Calculated properties

formula  space group  system  theory  remark  result  measured
SiGe7  Pmm2  -  DFT (r2SCAN)  -  average volume per atom 22 Å3/atom  -
tetragonal SnCuLiMgS₄  I-4  ε_biax = +3% in the (001) plane  DFT (PBEsol)  -  computed lowest direct band-gap energy E_dir 0.795 eV  -
orthorhombic IrMnSrAs₂  F222  -  DFT (LDA)  doubtful: it includes the strain energy of another functional's geometry  ΔHf -0.6 eV per atom  -
rhombohedral Zn₂BeMgTe₄  R3m  ε_biax = -1.6% in the (10-10) plane  DFT (PBEsol)  without LO-TO splitting  maximum zone-center phonon frequency (no LO-TO splitting) 479 cm⁻¹  -
Cs2NaTaTe2Se2  C2  -  DFT (r2SCAN)  -  hole conductivity effective mass (directional harmonic mean) 1.014 m₀; highest phonon frequency at q = 0 for the cell used in the calculation 278.5 cm⁻¹; ΔH_mix relative to Cs₂NaTaSe₄ (I-42m) and Cs₂NaTaTe₄ (I-42m) -0.961 meV per atom  -
rhombohedral In₂CdSiO₆  R3  -  MACE-MPA-0 (machine-learned potential)  -  second-order elastic constant C44 48.80 GPa; isotropic Poisson ratio (VRH) 0.322; vL (polycrystal) 5.963 km/s; transverse sound velocity vt of the polycrystalline aggregate 3.053 km/s; θD from the mean sound velocity 446.7 K  -
rhombohedral Al₂Zn₃Te₆  R3  -  HISS  -  computed VBM–CBM gap 2.8 eV  -
Cr3Si  Fm-3m  -1.6% uniaxial strain along [001]  SevenNet-0 (machine-learned potential)  without LO-TO splitting  maximum zone-center phonon frequency (no LO-TO splitting) 321 cm⁻¹  -
tetragonal V₂ScLuO₈  I-4  -  DFT (PBEsol)  -  ΔHf -3.0 eV per atom  -
rhombohedral Pb₅SSe₃Te  R3m  -  TM  doubtful: it includes the strain energy of another functional's geometry  ΔHf -0.5 eV per atom  -
ZnAgIn2Al6  Amm2  -  DFT (LDA)  -  density of states within about 0.4 eV of the Fermi energy 0.326 states/eV per atom; ΔH_mix relative to ZnInAl₃ (Cm) and AgInAl₃ (Cm) -1.540 meV per atom  -
hexagonal AlNaPH  P6₃mc  P = 5 GPa  DFT (r2SCAN)  without LO-TO splitting  maximum zone-center phonon frequency (no LO-TO splitting) 1760 cm⁻¹  -
rhombohedral Al₄NiLaGe₂  R-3m  ε_biax = -2% in the (0001) plane  AM05  -  density of states within about 0.2 eV of the Fermi energy 0.233 states/eV per atom  -
half-Heusler HfPtGe  F-43m  -  DFT (LDA)  -  conduction-band effective mass 1.00 m₀  -
wurtzite MgSe  P6₃mc  ε_biax = +1% in the (0001) plane  GW (G0W0@r2SCAN)  -  computed VBM–CBM gap 4.4 eV  unstrained MgSe (zincblende, F-43m): band gap = 4.0 eV
monoclinic Bi₄Se₄I₃Br  Cm  -  rVV10  -  average volume per atom 35 Å3/atom  -